First-principles data

4H-silicon carbide, Mg-on-Si substitution next to a Be-on-Si substitution, Si(h)–Si(h) pair, M = 2 μB (q = 0), M = 1 μB (q = -1), metastable at q = -1 by DFT-HSE06 (remark: the spin is unsure) → offset ΔQ of the potential energy curve minima for charge states 0 and -1 0.76 amu^½ Å, largest atomic displacement between the 0 and -1 charge states 0.07 Å